| Compound | Symmetry | Theory | Spin-wave bandwidth (total-energy mapping method) [meV] | Curie-Weiss temperature from energy mapping [K] | Mean-field estimate of the Curie point from Jij fitted to spin-configuration energies [K] | Dsw (energy-mapping method) [meV Å²] |
|---|---|---|---|---|---|---|
| tetragonal CrSrF4 | I4/mcm, no. 140 | r²SCAN+U fit to orders | 2 | 8 | 8.0 | 2 |
| rhombohedral CrKF6 | R-3, no. 148 | r²SCAN+U fit to orders | 2 | 2 | 2.0 | 4 |